First-principles data

Task: estimate the r2SCAN + Boltzmann transport result for D019 Al3Y(0001) with a flat, clean surface (single primitive cell in the surface plane, no lateral supercell) (remark: this method missed its lab check on pure metals).
Answer: 1 − p, with p the Fuchs specularity parameter (0 for specular reflection) 0.320, one surface's contribution to (ρ − ρ_0)d in a thick film 19.18 μΩ cm nm, diffuse fraction (1 − p) for the unrelaxed atomic positions, 0 for mirror-like reflection 0.313 and fully diffuse value of one surface's contribution to (ρ − ρ_0)d in a thick film 59.98 μΩ cm nm

Q: What does PBEsol + Boltzmann transport give for ScAl(110) (CsCl structure type) with a single C atom adsorbed per surface supercell (surface cell area 128 Å²) (remark: the same calculation in r2SCAN missed its lab check on pure metals; the bare face reconstructs in this cell; includes a change of the whole surface's reconstruction)?
A: The 1 − p, with p the Fuchs specularity parameter (0 for specular reflection) is 0.300, the Δρ·d per surface, thick-film limit, averaged over current directions is 11.37 μΩ cm nm, the (ρ − ρ_bulk)·d per surface of a thick film, current parallel to [001] is 11.37 μΩ cm nm, the (ρ − ρ_bulk)·d per surface of a thick film, current parallel to [1-10] is 11.38 μΩ cm nm, the σ_diff per defect is 32.7 Å² and the defect-induced increase in the resistivity-thickness product, scaled to a defect density of 1 nm⁻² is 12.40 μΩ cm nm.

Task: estimate the r2SCAN + Boltzmann transport result for fcc Ir(111) roughened by a compact island of about half a monolayer of its own atoms (surface cell area 102 Å²) (remark: this method missed its lab check).
Answer: 1 − p, with p the Fuchs specularity parameter (0 for specular reflection) 0.825 and one surface's contribution to (ρ − ρ_0)d in a thick film 4.83 μΩ cm nm

Q: What does r2SCAN + Boltzmann transport give for MnP-type NiSi(010) with 4.4 Cl atoms per nm², deposited at random and annealed (mean of 2 samples, 114 Å² surface cell) (remark: this method missed its lab check on pure metals)?
A: The 1 − p, with p the Fuchs specularity parameter (0 for specular reflection) is 0.732, the Δρ·d per surface, thick-film limit, averaged over current directions is 15.88 μΩ cm nm, the (ρ − ρ_bulk)·d per surface of a thick film, current parallel to [100] is 12.47 μΩ cm nm and the (ρ − ρ_bulk)·d per surface of a thick film, current parallel to [001] is 19.29 μΩ cm nm.

Task: estimate the PBEsol + Boltzmann transport result for bcc Mo(211) roughened by a two-layer-high mound of about one monolayer of its own atoms (surface cell area 146 Å²) (remark: the same calculation in r2SCAN missed its lab check).
Answer: 1 − p, with p the Fuchs specularity parameter (0 for specular reflection) 0.798, Δρ·d per surface, thick-film limit, averaged over current directions 8.90 μΩ cm nm, (ρ − ρ_bulk)·d per surface of a thick film, current parallel to [1-1-1] 7.86 μΩ cm nm and (ρ − ρ_bulk)·d per surface of a thick film, current parallel to [01-1] 9.93 μΩ cm nm

Task: estimate the PBEsol + Boltzmann transport result for F/Ru(11-20) (hcp Ru) at 7.5 F atoms/nm² after random deposition and annealing (2 structures sampled and averaged, surface repeat unit of 80 Å²) (remark: the same calculation in r2SCAN missed its lab check).
Answer: 1 − p, with p the Fuchs specularity parameter (0 for specular reflection) 0.771, Δρ·d per surface, thick-film limit, averaged over current directions 5.96 μΩ cm nm, (ρ − ρ_bulk)·d per surface of a thick film, current parallel to [0001] 3.26 μΩ cm nm and (ρ − ρ_bulk)·d per surface of a thick film, current parallel to [1-100] 8.68 μΩ cm nm

Q: What does PBEsol + Boltzmann transport give for CsCl-type OsAl(110) under a thin melt-quenched TiN layer (layer of 43 atoms per nm², mean of 2 samples, 102 Å² surface cell) (remark: the same calculation in r2SCAN missed its lab check on pure metals; a learned potential made the layer; the bare face reconstructs in this cell; so thin a layer can crystallize, which makes the result depend on the cell)?
A: The 1 − p, with p the Fuchs specularity parameter (0 for specular reflection) is 0.627, the Δρ·d per surface, thick-film limit, averaged over current directions is 6.80 μΩ cm nm, the (ρ − ρ_bulk)·d per surface of a thick film, current parallel to [001] is 2.55 μΩ cm nm and the (ρ − ρ_bulk)·d per surface of a thick film, current parallel to [1-10] is 11.09 μΩ cm nm.

Task: estimate the LAK + Boltzmann transport result for NiAl (110) face, CsCl-type, carrying 7.5 deposited hydrogen atoms per square nanometre, put down at random and annealed (2 structures sampled and averaged, surface repeat unit of 93 Å²) (remark: the same calculation in r2SCAN missed its lab check on pure metals; the samples are probably one ordered structure).
Answer: 1 − p, with p the Fuchs specularity parameter (0 for specular reflection) 0.786, Δρ·d per surface, thick-film limit, averaged over current directions 10.94 μΩ cm nm, (ρ − ρ_bulk)·d per surface of a thick film, current parallel to [001] 7.85 μΩ cm nm and (ρ − ρ_bulk)·d per surface of a thick film, current parallel to [1-10] 14.03 μΩ cm nm

Task: estimate the r2SCAN + Boltzmann transport result for Si-terminated fluorite CoSi2(210) with a flat, clean surface (single primitive cell in the surface plane, no lateral supercell) (remark: this method missed its lab check on pure metals).
Answer: 1 − p, with p the Fuchs specularity parameter (0 for specular reflection) 0.816, Δρ·d per surface, thick-film limit, averaged over current directions 13.96 μΩ cm nm, (ρ − ρ_bulk)·d per surface of a thick film, current parallel to [001] 10.57 μΩ cm nm, (ρ − ρ_bulk)·d per surface of a thick film, current parallel to [1-20] 17.31 μΩ cm nm, diffuse fraction (1 − p) for the unrelaxed atomic positions, 0 for mirror-like reflection 0.788 and fully diffuse value of one surface's contribution to (ρ − ρ_0)d in a thick film 17.10 μΩ cm nm

Q: What does LAK + Boltzmann transport give for D513 Cu2Al3(11-20) with 16.2 O atoms per nm², deposited at random and annealed (2 structures sampled and averaged, surface repeat unit of 142 Å²) (remark: the same calculation in r2SCAN missed its lab check on pure metals; a wider cell would probably scatter more)?
A: The 1 − p, with p the Fuchs specularity parameter (0 for specular reflection) is 0.799, the Δρ·d per surface, thick-film limit, averaged over current directions is 22.73 μΩ cm nm, the (ρ − ρ_bulk)·d per surface of a thick film, current parallel to [0001] is 28.10 μΩ cm nm and the (ρ − ρ_bulk)·d per surface of a thick film, current parallel to [1-100] is 17.31 μΩ cm nm.

Q: What does LAK + Boltzmann transport give for fcc rhodium (110) surface with 8.2 oxygen atoms per square nanometer, deposited at random sites and annealed (2 structures sampled and averaged, surface repeat unit of 123 Å²) (remark: the same calculation in r2SCAN missed its lab check)?
A: The 1 − p, with p the Fuchs specularity parameter (0 for specular reflection) is 0.905, the Δρ·d per surface, thick-film limit, averaged over current directions is 5.38 μΩ cm nm, the (ρ − ρ_bulk)·d per surface of a thick film, current parallel to [1-10] is 3.84 μΩ cm nm and the (ρ − ρ_bulk)·d per surface of a thick film, current parallel to [001] is 6.93 μΩ cm nm.

Q: What does PBEsol + Boltzmann transport give for D022 Al3Hf(112) with one adsorbed F atom per cell (surface cell area 116 Å²) (remark: the same calculation in r2SCAN missed its lab check on pure metals)?
A: The 1 − p, with p the Fuchs specularity parameter (0 for specular reflection) is 0.851, the Δρ·d per surface, thick-film limit, averaged over current directions is 22.51 μΩ cm nm, the (ρ − ρ_bulk)·d per surface of a thick film, current parallel to [11-1] is 27.57 μΩ cm nm, the (ρ − ρ_bulk)·d per surface of a thick film, current parallel to [1-10] is 17.46 μΩ cm nm, the σ_diff per defect is 16.1 Å² and the defect-induced increase in the resistivity-thickness product, scaled to a defect density of 1 nm⁻² is 4.25 μΩ cm nm.

Q: What does PBEsol + Boltzmann transport give for C54 TiSi2(001) roughened by 0.5 monolayer of its own atoms on random lattice sites (mean of 2 samples, 157 Å² surface cell, with a the shortest axis and c the longest) (remark: the same calculation in r2SCAN missed its lab check on pure metals; the bare face reconstructs in this cell)?
A: The 1 − p, with p the Fuchs specularity parameter (0 for specular reflection) is 0.776, the Δρ·d per surface, thick-film limit, averaged over current directions is 12.79 μΩ cm nm, the (ρ − ρ_bulk)·d per surface of a thick film, current parallel to [100] is 14.86 μΩ cm nm and the (ρ − ρ_bulk)·d per surface of a thick film, current parallel to [010] is 10.72 μΩ cm nm.

Q: What does r2SCAN + Boltzmann transport give for D022 Al3Ti(112) with one adsorbed O atom per cell (surface cell area 110 Å²) (remark: this method missed its lab check on pure metals)?
A: The 1 − p, with p the Fuchs specularity parameter (0 for specular reflection) is 0.805, the Δρ·d per surface, thick-film limit, averaged over current directions is 20.32 μΩ cm nm, the (ρ − ρ_bulk)·d per surface of a thick film, current parallel to [11-1] is 23.37 μΩ cm nm, the (ρ − ρ_bulk)·d per surface of a thick film, current parallel to [1-10] is 17.27 μΩ cm nm, the σ_diff per defect is 12.8 Å² and the defect-induced increase in the resistivity-thickness product, scaled to a defect density of 1 nm⁻² is 3.23 μΩ cm nm.

Task: estimate the PBEsol + Boltzmann transport result for Al-terminated θ-CuAl2(110) roughened by 0.5 monolayer of its own atoms on random lattice sites (mean of 2 samples, cut with its top layer 1.35 Å above the next (Al) layer, termination variant 1, 163 Å² surface cell) (remark: the same calculation in r2SCAN missed its lab check on pure metals).
Answer: 1 − p, with p the Fuchs specularity parameter (0 for specular reflection) 0.901, Δρ·d per surface, thick-film limit, averaged over current directions 11.24 μΩ cm nm, (ρ − ρ_bulk)·d per surface of a thick film, current parallel to [001] 10.52 μΩ cm nm and (ρ − ρ_bulk)·d per surface of a thick film, current parallel to [1-10] 11.97 μΩ cm nm

Q: What does LAK + Boltzmann transport give for Pnma Rh2Si(010) roughened by a half-monolayer strip of its own atoms between two straight steps (terraces ~14.7 Å wide, 161 Å² lateral cell) (remark: the same calculation in r2SCAN missed its lab check on pure metals)?
A: The 1 − p, with p the Fuchs specularity parameter (0 for specular reflection) is 0.699, the Δρ·d per surface, thick-film limit, averaged over current directions is 16.76 μΩ cm nm, the thickness times the resistivity added by one surface of a thick film, for [100] current running along the steps is 21.94 μΩ cm nm and the thickness times the resistivity added by one surface of a thick film, for current crossing the steps along [001] is 11.61 μΩ cm nm.

Q: What does r2SCAN + Boltzmann transport give for L12 Al3Zr(111) with 16.4 O atoms per nm², deposited at random and annealed (2 structures sampled and averaged, surface repeat unit of 116 Å²) (remark: this method missed its lab check on pure metals; a wider cell would probably scatter more)?
A: The 1 − p, with p the Fuchs specularity parameter (0 for specular reflection) is 0.624 and the one surface's contribution to (ρ − ρ_0)d in a thick film is 10.96 μΩ cm nm.

Q: What does r2SCAN + Boltzmann transport give for Si-terminated fluorite NiSi2(111) with an ordered adlayer of one O atom per primitive surface cell (cut with its top layer 0.78 Å above the next (Ni) layer, primitive surface cell) (remark: this method missed its lab check on pure metals; the layer's order was imposed; the layer has no moiré or disorder to scatter from)?
A: The 1 − p, with p the Fuchs specularity parameter (0 for specular reflection) is 0.527 and the one surface's contribution to (ρ − ρ_0)d in a thick film is 15.98 μΩ cm nm.

Q: What does PBEsol + Boltzmann transport give for bcc W(110) with a flat, clean surface (primitive surface cell) (remark: the same calculation in r2SCAN missed its lab check)?
A: The 1 − p, with p the Fuchs specularity parameter (0 for specular reflection) is 0.059, the Δρ·d per surface, thick-film limit, averaged over current directions is 0.79 μΩ cm nm, the (ρ − ρ_bulk)·d per surface of a thick film, current parallel to [001] is 0.60 μΩ cm nm, the (ρ − ρ_bulk)·d per surface of a thick film, current parallel to [1-10] is 0.98 μΩ cm nm, the diffuse fraction (1 − p) for the unrelaxed atomic positions, 0 for mirror-like reflection is 0.064 and the fully diffuse value of one surface's contribution to (ρ − ρ_0)d in a thick film is 13.42 μΩ cm nm.

Task: estimate the PBEsol + Boltzmann transport result for a single carbon atom per cell adsorbed on the (110) face of fluorite-phase AuAl₂ (surface cell area 153 Å²) (remark: the same calculation in r2SCAN missed its lab check on pure metals; the bare face reconstructs in this cell).
Answer: 1 − p, with p the Fuchs specularity parameter (0 for specular reflection) 0.767, Δρ·d per surface, thick-film limit, averaged over current directions 13.48 μΩ cm nm, (ρ − ρ_bulk)·d per surface of a thick film, current parallel to [1-10] 13.91 μΩ cm nm, (ρ − ρ_bulk)·d per surface of a thick film, current parallel to [001] 13.07 μΩ cm nm, σ_diff per defect 73.5 Å² and defect-induced increase in the resistivity-thickness product, scaled to a defect density of 1 nm⁻² 12.91 μΩ cm nm

Task: estimate the LAK + Boltzmann transport result for CsCl-type OsAl(110) roughened by a half-monolayer strip of its own atoms between two straight steps (terraces ~12.7 Å wide, 76 Å² lateral cell) (remark: the same calculation in r2SCAN missed its lab check on pure metals; the bare face reconstructs in a wider cell).
Answer: 1 − p, with p the Fuchs specularity parameter (0 for specular reflection) 0.681, Δρ·d per surface, thick-film limit, averaged over current directions 7.54 μΩ cm nm, thickness times the resistivity added by one surface of a thick film, for [001] current running along the steps 1.69 μΩ cm nm and thickness times the resistivity added by one surface of a thick film, for current crossing the steps along [1-10] 13.38 μΩ cm nm

Q: What does PBEsol + Boltzmann transport give for P-3m1 Pt2Al3(01-12) with 8.0 O atoms per nm², deposited at random and annealed (2 structures sampled and averaged, surface repeat unit of 151 Å²) (remark: the same calculation in r2SCAN missed its lab check on pure metals)?
A: The 1 − p, with p the Fuchs specularity parameter (0 for specular reflection) is 0.857, the Δρ·d per surface, thick-film limit, averaged over current directions is 24.48 μΩ cm nm, the (ρ − ρ_bulk)·d per surface of a thick film, current parallel to [2-1-10] is 19.41 μΩ cm nm and the (ρ − ρ_bulk)·d per surface of a thick film, current parallel to [01-1-1] is 29.56 μΩ cm nm.

Q: What does PBEsol + Boltzmann transport give for NiSi(010) substrate with the MnP-type structure and a thin melt-quenched SiOCH coating (layer loading 50 atoms per square nanometre, mean of 2 model structures, 114 Å² cell in plane) (remark: the same calculation in r2SCAN missed its lab check on pure metals; a learned potential made the layer)?
A: The 1 − p, with p the Fuchs specularity parameter (0 for specular reflection) is 0.845, the Δρ·d per surface, thick-film limit, averaged over current directions is 18.36 μΩ cm nm, the (ρ − ρ_bulk)·d per surface of a thick film, current parallel to [100] is 13.81 μΩ cm nm and the (ρ − ρ_bulk)·d per surface of a thick film, current parallel to [001] is 22.91 μΩ cm nm.

Task: estimate the LAK + Boltzmann transport result for CsCl-type IrAl(110) roughened by a half-monolayer strip of its own atoms between two straight steps (terraces ~12.7 Å wide, 76 Å² lateral cell) (remark: the same calculation in r2SCAN missed its lab check on pure metals).
Answer: 1 − p, with p the Fuchs specularity parameter (0 for specular reflection) 0.445, Δρ·d per surface, thick-film limit, averaged over current directions 21.74 μΩ cm nm, thickness times the resistivity added by one surface of a thick film, for [001] current running along the steps 9.16 μΩ cm nm and thickness times the resistivity added by one surface of a thick film, for current crossing the steps along [1-10] 34.25 μΩ cm nm